Simulation summary

With r²SCAN+rVV10, we obtain for Fe₂SBr₂ (space group Cmc2₁, #36) a largest atomic moment of 3.34 μB, a magnetisation of 0.00 T and a lead of parallel spins over the best other order of -78 meV per magnetic atom. Calculations on ScCo₂BeB₂ (space group P6/mmm, #191) with r²SCAN yield a volume of 9.7 Å³ per atom. Calculations on BaTmCuFeO₅ (space group P4mm, #99) with r²SCAN+U yield a volume of 12.7 Å³ per atom. With rev-vdW-DF2, we obtain for CuNb2Br2F12 (space group P-1) an exfoliation energy of 11.5 meV/Å² and an electron affinity of a free layer of 7.69 eV. With r²SCAN+rVV10, we obtain for Fe3Ni3Sb4 (space group P4/mmm) (remark: the magnetic order is undecided) a largest atomic moment of 2.93 μB, a magnetisation of 0.55 T, a size of the spin polarisation at Fermi level of 6 % and a lead of parallel spins over the best other order of 2 meV per magnetic atom. Calculations on ZrSeF₂ (space group P4/nmm, #129) with r²SCAN+rVV10 yield a formation energy of -3.06 eV per atom. Calculations on Mo₅P₃ (space group P2₁/m, #11) with r²SCAN+rVV10 yield a density of 8.30 g/cm³, an energy above competing phases of 30 meV/atom, a cohesive energy of 5.60 eV/atom and a states at Fermi level of 0.51 per eV per atom. Calculations on a (114)-oriented Mn₅B₃ surface (space group I4/mcm, #140) with r²SCAN yield a surface energy of 2.53 J/m². With r²SCAN, we obtain for TaNb₂C₃ (space group P6₃/mmc, #194) a formation energy of -0.64 eV per atom. Calculations on ZrCoAs (space group F-43m) with r²SCAN yield a relative energy of the ZrBeSi-type form of 133 meV per atom. Calculations on a (010)-oriented TaV₅C₃ surface (space group C2/m, #12) with r²SCAN yield a surface energy of 2.83 J/m². Calculations on CoAg6Sn (space group Pmmn) with r²SCAN yield a density of 9.97 g/cm³, an energy above competing phases of 45 meV/atom, a cohesive energy of 3.11 eV/atom and a states at Fermi level of 0.34 per eV per atom. With r²SCAN+U+rVV10, we obtain for Co₃O₂(TeO₃) (space group P1, #1) a theoretical least direct gap of 1.95 eV. Calculations on Fe₂MoO₆ (space group Pbcn, #60) with r²SCAN yield a bulk modulus of 164 GPa. With r²SCAN, we obtain for ScAlO3 perovskite (space group Pnma) a density of 4.29 g/cm³, an energy above competing phases of 14 meV/atom and a cohesive energy of 6.80 eV/atom. Measurements on ScAlO3 (Pnma) find a density of 4.28 g/cm³ (perovskite). Calculations on Bi₂FeTe₅ (space group P3̄m1, #164) with r²SCAN+rVV10 yield a formation energy of -0.11 eV per atom. With r²SCAN, we obtain for Mo₄C (space group P2₁, #4) a volume of 13.8 Å³ per atom. With r²SCAN+rVV10, we obtain for Tm₂GeTe₄ (space group Pc, #7) a volume of 31.4 Å³ per atom. Calculations on Sr₃Fe₂O₅ (space group Cmmm, #65) with HSE06 fit to orders, Monte Carlo (remark: classical, and 306 K with the quantum factor) yield a Néel temperature by the fit to orders in HSE06 of 204 K. Calculations on ScRe₂C₂ (space group P3̄m1, #164) with r²SCAN yield a magnetic moment of 0.00 μB per atom. Calculations on ScMoO₄F (space group Pnma, #62) with HSE yield a theoretical least direct gap of 5.31 eV, a density of 2.87 g/cm³ and an energy above competing phases of -4 meV/atom. Calculations on Ba₂ReO₃N (space group Cmcm, #63) with r²SCAN (remark: the magnetic order is undecided) yield a magnetic moment of 0.07 μB per atom. With r²SCAN+rVV10, we obtain for BiB₂Se₆ (space group P2/c, #13) a volume of 27.6 Å³ per atom. Calculations on a (100)-oriented NdTh₂Sb₃Te surface (space group Cc, #9) with r²SCAN+rVV10 yield a surface energy of 1.00 J/m².